Calculated properties

Q: What does r2SCAN give for Sr3MnFe2O8 (P4/mmm)?
A: The ρ_calc is 5.42 g/cc, the E_coh is 5.36 eV atom⁻¹ and the D(EF) is 0.06 per eV per atom.

Task: estimate the r²SCAN+U result for Sr2FeO2(BO3) (#46).
Answer: ρ_calc 4.93 g/cc and formation energy with respect to competing phases 42 meV per atom

Task: estimate the PBE result for In2S3 (#167).
Answer: ρ_calc 4.72 g/cc, formation energy with respect to competing phases 30 meV per atom and E_coh 3.29 eV atom⁻¹
Experiment gives In2S3 (I41/amd) a cohesive energy of 3.45 eV per atom (heats of formation). Experiment gives In2S3 (β, I41/amd) a density of 4.63 g/cm³ (300 K).

Q: What does r2SCAN give for NaAuO2 (#51)?
A: The ρ_calc is 7.54 g/cc and the E_coh is 3.40 eV atom⁻¹.

Q: What does PBE give for BaGaSnH (#156)?
A: The ρ_calc is 5.50 g/cc, the formation energy with respect to competing phases is -8 meV per atom and the E_coh is 3.00 eV atom⁻¹.

Task: estimate the PBE result for TmMg3 (R-3m).
Answer: ρ_calc 4.06 g/cc, formation energy with respect to competing phases 12 meV per atom and D(EF) 1.00 per eV per atom

Q: What does r2SCAN give for CsK2Au3As2 (R-3m)?
A: The ρ_calc is 6.77 g/cc, the formation energy with respect to competing phases is -17 meV per atom and the E_coh is 2.89 eV atom⁻¹.

Task: estimate the r²SCAN+rVV10 result for Fe2GeSe4 (#28).
Answer: ρ_calc 5.20 g/cc, formation energy with respect to competing phases 27 meV per atom and E_coh 3.85 eV atom⁻¹
Measurements on Fe2GeSe4 (orthorhombic, Pnma) find a density of 5.42 g/cm³ (X-ray density).

Task: estimate the r²SCAN+D4 result for Hg2PtO4 (#55) (nonmagnetic calculation).
Answer: ρ_calc 12.10 g/cc and D(EF) 0.058 per eV per atom

Q: What does r²SCAN+U give for LuFe4Hf3O12 (#11)?
A: The ρ_calc is 8.92 g/cc and the formation energy with respect to competing phases is 70 meV per atom.

Task: estimate the r²SCAN+rVV10 result for Eu2PO3N (#164).
Answer: ρ_calc 6.62 g/cc, formation energy with respect to competing phases 197 meV per atom, E_coh 5.56 eV atom⁻¹ and D(EF) 0.10 per eV per atom

Task: estimate the r2SCAN result for Ta2RhIrSn2 (#216).
Answer: ρ_calc 12.62 g/cc, formation energy with respect to competing phases -1 meV per atom and E_coh 6.36 eV atom⁻¹